First-principles data

zinc-blende InP [F-43m], In on P's site, charge +1, spin 3/2, about Td symmetry, nucleus: In with 4 P at 2.55 to 2.57 Å, 6.49 Å from the atom with the most spin, mean of 12 alike | PBEsol on HSE06 geometries (remark: the isotropic part lacks core polarization) | ¹¹⁵In isotropic hyperfine constant: 22.5 MHz | ¹¹⁵In dipolar hyperfine coupling T (A∥ = A_iso + 2T): 2.45 MHz